Simulation summary

1. gas-phase reaction SiH3(nBu) → SiH2 + butane: r2SCAN-D4//PBE0-D3(BJ) reaction enthalpy at 298 K 239.5 kJ/mol
2. aqueous cleavage of the Si-Si bond of Si(OSiH3)(SiH3)2-SiH3 (a cluster model of silicon under its native oxide) by HF, 3 additional explicit H₂O, etchant at 1 mol L⁻¹, associative reaction path: LC-ωPBE-D3(BJ)/SMD//B3LYP-D4 (remark: this method missed its lab check; the change with temperature is unreliable) log10 of the Eyring rate per bond in s⁻¹ (80 °C, 1 mol/L of etchant) -5.1
3. isolated neutral C–Kr atom pair, lowest-lying state found, unrestricted orbitals: scalar-relativistic r2SCAN expectation value of S² (1.5 Å apart) 2.02, expectation value of S² (1.6 Å apart) 2.02, expectation value of S² (1.8 Å apart) 2.01, expectation value of S² (2 Å apart) 2.01, expectation value of S² (2.2 Å apart) 2.01, expectation value of S² (2.4 Å apart) 2.01
4. a-InGaO (In:Ga = 1:2), Ga atom (bonded to 4 O; to 5 O without the defect; 3.27 Å from the defect) at an O vacancy holding two H (charge 0; as two H on metals; the missing O was bonded to 1 In and 2 Ga; nearest metals Ga at 1.9 Å, In at 2.4 Å, In at 3.1 Å, Ga at 3.3 Å and Ga at 3.4 Å): LAK on r2SCAN geometries (remark: such values missed their lab check; a learned potential made the glass; includes a lasting rearrangement of the glass) quadrupole coupling C_Q of ⁷¹Ga 14.3 MHz
5. gaseous WCl5(OH), name: pentachloro(hydroxo)tungsten: ωB97X-D3(BJ) shortest W-Cl distance (center to ligand) 2.267 Å, longest W-Cl distance (center to ligand) 2.327 Å, W-O distance 1.842 Å, smallest Cl-W-Cl angle 86 degrees, largest Cl-W-Cl angle 177 degrees, smallest Cl-W-O angle 83 degrees
6. diamond-cubic Ge (Fd-3m), P on Ge's site next to interstitial F, at the measured lattice, charge 0, C3v symmetry, local vibrational mode: the 2nd highest of 2, shared by the defect's F and P: HSE06 hybrid DFT (remark: the cell may be too small) harmonic wavenumber (64-site cell, one k-point) 314 cm-1
7. the reaction Rh(hfac)(CO)2* → Rh(hfac)(CO)* + CO* on Rh(111), hfac: hexafluoroacetylacetonate: rev-vdW-DF2 Rh-C distance in the transition state (breaking bond) 2.93 Å, magnitude of the transition state's imaginary frequency (rigid slab) 157 cm-1, net Bader charge on the adsorbate in the transition state -0.85 e, zero-point correction to the forward barrier -0.03 eV
8. interstitial H near the a-HfO2/a-InGaZn4O7 interface, 4.7 Å deep in the amorphous HfO2 measured from interface #1, number of bonds: 1 to O for charge +1 e, 3 to Hf for charge -1 e: r2SCAN meta-GGA (remark: one site in one model; shallow levels aren't counted) stable charge across the gap of amorphous InGaZn4O7 1 e
9. one F atom replacing one O atom in amorphous In-Ga-Zn oxide (In:Ga:Zn atomic ratio 1:3:2), fourfold O site in the pristine host, with Ga at 1.82 Å and Zn at 1.99, 2.00 and 2.02 Å: r2SCAN meta-GGA (remark: a learned potential made the glass; not checked against measurements; one site in one model) reaction energy of filling the O vacancy (negative if favourable) (from ½F2, charge 0 when empty and +1 when filled, Fermi level at the conduction band minimum) -4.67 eV, reaction energy of filling the O vacancy (negative if favourable) (from ½F2, charge +2 when empty and +1 when filled, Fermi level at the conduction band minimum) -4.53 eV
10. aqueous NO2⁻, singlet; ligand, in any protonation state: nitrite: ωB97M-V/SMD//B3LYP-D4 with no outer waters intrinsic atomic orbital charge on the most negative donor atom -0.60 e
11. loss of one H atom from adsorbed CH3C(O)NCH to the Ru(0001) surface, leaving CH3C(O)NC* and H*: harmonic transition-state theory on optB88-vdW//rev-vdW-DF2 (remark: the same calculation in rev-vdW-DF2 missed its lab check on barriers) log10 of the forward rate constant in s⁻¹ (200 °C) 8.9, log10 of the forward rate constant in s⁻¹ (300 °C) 9.8, log10 of the forward rate constant in s⁻¹ (400 °C) 10.4, log10 of the backward rate constant in s⁻¹ (300 °C, per site at unit coverages) 6.2
12. pseudomorphic Os on single-layer WS2: r2SCAN+rVV10 biaxial misfit strain (positive if stretched) (against its own hcp (0001)) 16.1 %